DFT results

SrCu₂O₃ (Cmmm, orthorhombic) was studied in r²SCAN, where its volume equals 13.2 Å³/atom.